Simulation summary

Q: What does r2SCAN on r2SCAN+rVV10 geometries give for an unsupported 6-cation-layer (001) slab cleaved from ferroelectric o-HfO2 (Pca21) (polar direction c, O → 2 F exchanges at a density of 2 per 26 Å² per surface, face signs follow the as-cut polarization) (remark: not checked against measurements)?
A: The energy of the crystal that it was cut from relative to the bulk monoclinic (P21/c) phase is 61.7 meV per cation.

Task: estimate the one-shot HSE06 on r2SCAN+rVV10 orbitals and geometries result for a free-standing (111) film of 8 cation layers cut from polar orthorhombic (Pca21) ZrO2 (polar axis c, with 4 H2O taken up on each face per 46 Å² cell) (remark: not checked against measurements).
Answer: energy of the crystal that it was cut from relative to the bulk monoclinic (P21/c) phase 62.4 meV per cation

Q: What does LDA on r2SCAN+rVV10 geometries give for a free-standing (001) film of 6 cation layers cut from polar orthorhombic (Pca21) Hf0.5Zr0.5O2 (polar axis c, Hf and Zr in alternate planes, with 1 × (O²⁻ added on the positive face and O²⁻ taken off on the negative face) per 26 Å² cell, faces named by its polarization as cut) (remark: not checked against measurements)?
A: The energy of the crystal that it was cut from relative to the bulk monoclinic (P21/c) phase is 43.9 meV per cation.